Calculated properties

A surface Al atom (bonded to 3 O, and to C of the adsorbate; 0.1 Å below the adsorbate-free surface's top heavy atom) beside reacted ZnEt2 (split into C2H5Zn (on O) and C2H5 (on Al)) on clean amorphous Al2O3 surface (surface coverage 0.90 nm⁻²) was studied in HSE06 ΔSCF on r²SCAN+rVV10 geometries (remark: its lab check passed, but had no case like this; one small patch, and a learned potential made the glass; other products may be lower), where its Al 2p3/2 BE shift from the substrate signal equals -0.91 eV.
A surface Al atom (bonded to 3 N, and to O of the adsorbate; level with the adsorbate-free surface's top heavy atom; Al-N 1.78 to 1.91 Å, Al-adsorbate O 1.82 Å) beside intact adsorbed Mo(CO)6 on clean AlN(10-10) (surface coverage 1.08 nm⁻²) was studied in HSE06 ΔSCF on r²SCAN+rVV10 geometries (remark: its lab check passed, but had no case like this; a bond of the surface opens), where its Al 2p3/2 BE shift from the substrate signal equals 0.08 eV.